First-principles data

L21 AlScNi2
functional: DFT-PBEsol
remark: not checked against measurements
(ħω_p)²: 28.8 eV²